Within DFT (PBE), a freestanding sheet of CrBr3 is found to have a largest local magnetic moment (spin contribution) of 2.776 μ_B.
Within PET-OMat-S (machine-learned potential), MnPt6Ni5 (P4/mmm) (ε_biax = +2% in the (001) plane) is found to have an E_strained − E_unstrained of 7.651 meV per atom and an average in-plane normal stress (+ tensile, − compressive) of 1.279 GPa.
Within PET-MAD-S 1.6 (machine-learned potential), RbC8 (P6/mmm) (+1% biaxial strain in the (0001) plane) is found to have an average volume per atom of 14 Å^3/atom.
TaNbC2 (P-6) (ε_biax = +3% in the (0001) plane) was studied in DFT-LDA, where its strain perpendicular to the (0001) plane equals -2.441 %.
Within DFT (PBE), ScGa3Al2N6 (Cm) (ε_[100] = +1.5%, uniaxial) is found to have a lattice parameter a of 11.99 angstrom, a unit-cell edge length b of 3.225 angstrom, a c-axis lattice parameter of 7.653 angstrom, a ρ of 4.550 g/cc, a mean nearest-neighbour distance of 1.943 angstrom and a shortest Ga nearest-neighbour distance of 1.953 angstrom.
ilmenite-type MgSnO3 (R-3) (ε_[0001] = -0.75%, uniaxial) was studied in DFT (PBEsol), where its average volume per atom equals 11 Å^3/atom.
MgZnSe2 (R3m) was studied in DFT (PBEsol), where its calculated min. direct gap equals 1.560 eV.
BaLaFe2O6 (Fm-3m) (-3% uniaxial strain along [111]) was studied in DFT (PBEsol), where its lattice parameter a equals 7.662 angstrom, its ρ equals 7.152 g/cc, its mean nearest-neighbour distance equals 2.067 angstrom, its shortest La nearest-neighbour distance equals 2.675 angstrom, its distance from lanthanum to the furthest atom in its first coordination sphere equals 2.743 angstrom and its ⟨ε⊥⟩ equals 0.768 %.
Within HSE06@PBE, wurtzite BAs (P63mc) (+2.4% biaxial strain in the (0001) plane) is found to have a calculated min. direct gap of 2.380 eV. As measured, unstrained BAs (F-43m) has a smallest direct gap of 4.12 eV (298 K, ellipsometry).
Within DFT (PBE), Ta3VS10 (Pmm2) (P = 3 GPa) is found to have an average volume per atom of 21 Å^3/atom.
Within r2SCAN meta-GGA, VNbS4 (P-6m2) (ε_biax = -2.4% in the (0001) plane) is found to have an average DOS within approximately ±0.2 eV of the Fermi level of 0.408 states/eV per atom, a spin polarization near the Fermi level of 6.60 % and a largest local magnetic moment (spin contribution) of 1.063 μ_B.
CoNiB (Ima2) (-0.8% biaxial strain in the (001) plane) was studied in DFT (PBEsol), where its total magnetic moment per atom equals 0.1 μB/atom.
Within Tersoff (force field), Ge3Si (R3m) (+1.2% biaxial strain in the (11-20) plane) (remark: without LO-TO splitting) is found to have an ω_max(Γ) of 422 1/cm.
bayerite H3AlO3 (ε_biax = -3% in the (100) plane) was studied in PBE+D3(BJ), where its average volume per atom equals 7 Å^3/atom.
Within DFT (PBEsol), TiSi (Cmmm) (ε_[001] = +1%, uniaxial) is found to have a lattice parameter a of 3.593 angstrom, a unit-cell edge length b of 4.119 angstrom, a c-axis lattice parameter of 3.826 angstrom, a ρ of 4.455 g/cc, a mean nearest-neighbour distance of 2.624 angstrom and a shortest Ti nearest-neighbour distance of 2.624 angstrom. As measured, unstrained TiSi (orthorhombic, Pnma) has a density of 4.32 g/cm³ (theoretical density).
Within SevenNet-0 (machine-learned potential), Ga2AlAs2Sb (P3m1) is found to have a lowest zone-center optical phonon frequency (negative if imaginary) of 47.75 1/cm.